Computed values

Sr$_2$Ir$_2$Al$_3$ (C2/m) by r²SCAN => shear modulus 40.2 GPa, modulus of elasticity in tension 103 GPa, Poisson ratio (ν) 0.28, density ρ 6.97 g cm⁻³, modulus of hydrostatic compression 74.5 GPa, universal anisotropy index A^U 1.3
RhF$_4$ (rhodium tetrafluoride) (Fdd2) by r²SCAN => shear modulus 21.8 GPa, modulus of elasticity in tension 55.4 GPa, Poisson ratio (ν) 0.27, density ρ 4.73 g cm⁻³, modulus of hydrostatic compression 31.6 GPa, universal anisotropy index A^U 2.0
MgIn$_5$Ga (P4/mmm) by r²SCAN => shear modulus 6.8 GPa, modulus of elasticity in tension 19.5 GPa, Poisson ratio (ν) 0.43, density ρ 6.39 g cm⁻³, modulus of hydrostatic compression 43.3 GPa, universal anisotropy index A^U 1.9
KAuBr$_4$ (P2$_1$/c) by r²SCAN+rVV10 => shear modulus 6.0 GPa, modulus of elasticity in tension 16.0 GPa, Poisson ratio (ν) 0.33, density ρ 4.92 g cm⁻³, modulus of hydrostatic compression 15.4 GPa, universal anisotropy index A^U 1.0 [lab value: density 4.84 g/cm³ (pycnometry)]
BaCoTe₂O₈ (C2/m) by r²SCAN+U => shear modulus 17.6 GPa, modulus of elasticity in tension 45.9 GPa, Poisson ratio (ν) 0.30, density ρ 4.91 g cm⁻³, modulus of hydrostatic compression 31.6 GPa, universal anisotropy index A^U 4.2
Ag$_2$AuIn (I$\bar{4}$m2) by r²SCAN => shear modulus 21.6 GPa, modulus of elasticity in tension 60.6 GPa, Poisson ratio (ν) 0.40, density ρ 11.9 g cm⁻³, modulus of hydrostatic compression 103 GPa, universal anisotropy index A^U 3.4
LaCu$_4$Ga$_6$ (P$\bar{6}$m2) by r²SCAN => shear modulus 40.3 GPa, modulus of elasticity in tension 107 GPa, Poisson ratio (ν) 0.32, density ρ 7.66 g cm⁻³, modulus of hydrostatic compression 98.8 GPa, universal anisotropy index A^U 0.22
PrCo₄B (P6/mmm) by r²SCAN => shear modulus 70.0 GPa, modulus of elasticity in tension 182 GPa, Poisson ratio (ν) 0.30, density ρ 8.31 g cm⁻³, modulus of hydrostatic compression 153 GPa, universal anisotropy index A^U 0.09
Sr$_5$Ge$_2$As (I4/mcm) by r²SCAN => shear modulus 25.6 GPa, modulus of elasticity in tension 61.9 GPa, Poisson ratio (ν) 0.21, density ρ 4.28 g cm⁻³, modulus of hydrostatic compression 34.7 GPa, universal anisotropy index A^U 0.23
Cs$_3$Mo$_2$Br$_9$ (P6$_3$/mmc) by r²SCAN+U+rVV10 => shear modulus 8.4 GPa, modulus of elasticity in tension 21.3 GPa, Poisson ratio (ν) 0.27, density ρ 4.63 g cm⁻³, modulus of hydrostatic compression 15.4 GPa, universal anisotropy index A^U 0.38
MgRu$_4$Sn$_3$ (I4/mmm) by r²SCAN => shear modulus 101 GPa, modulus of elasticity in tension 257 GPa, Poisson ratio (ν) 0.27, density ρ 10.2 g cm⁻³, modulus of hydrostatic compression 184 GPa, universal anisotropy index A^U 0.00
Pd$_5$AuAs (P4/mmm) by r²SCAN => shear modulus 47.7 GPa, modulus of elasticity in tension 131 GPa, Poisson ratio (ν) 0.37, density ρ 11.9 g cm⁻³, modulus of hydrostatic compression 165 GPa, universal anisotropy index A^U 0.27
CsYbP$_2$O$_7$ (P2$_1$/c) by r²SCAN => shear modulus 27.7 GPa, modulus of elasticity in tension 68.7 GPa, Poisson ratio (ν) 0.24, density ρ 4.41 g cm⁻³, modulus of hydrostatic compression 43.2 GPa, universal anisotropy index A^U 0.97
NdAlH$_6$ (R$\bar{3}$m) by r²SCAN => shear modulus 53.8 GPa, modulus of elasticity in tension 130 GPa, Poisson ratio (ν) 0.21, density ρ 3.99 g cm⁻³, modulus of hydrostatic compression 72.6 GPa, universal anisotropy index A^U 0.89
C26H24Cd2N6O14 (P-1) by r²SCAN+rVV10 => shear modulus 6.0 GPa, modulus of elasticity in tension 15.4 GPa, Poisson ratio (ν) 0.28, density ρ 1.92 g cm⁻³, modulus of hydrostatic compression 7.0 GPa, universal anisotropy index A^U 6.6
Ba$_5$Re$_3$O$_{15}$Br (P6$_3$cm) by r²SCAN => shear modulus 24.7 GPa, modulus of elasticity in tension 65.0 GPa, Poisson ratio (ν) 0.31, density ρ 6.32 g cm⁻³, modulus of hydrostatic compression 58.4 GPa, universal anisotropy index A^U 0.02